HSE06@PBE run on GaInO3 (space group C2/m), at 2 GPa finished: calculated smallest direct gap = 3.099 eV [measured: GaInO3 (β-Ga2O3 type, C2/m) at ambient pressure: band gap 3.3 eV (approximate)]
PBE+D3(BJ) run on ordered In0.2Ga0.4Al0.4Sb (space group #44), (100) biaxial strain, ε∥ = +2%, ε⊥ = 0 (remark: doubtful: the gap is so narrow that the bands may be crossed or inverted) finished: calculated smallest direct gap = 0.040 eV
HSE06 run on Sc3AlGaN5 (space group Imm2), +0.75% biaxial strain in the (010) plane finished: calculated smallest direct gap = 2.194 eV
HSE06@PBE run on Sr2NF (space group R-3m) finished: calculated smallest direct gap = 2.555 eV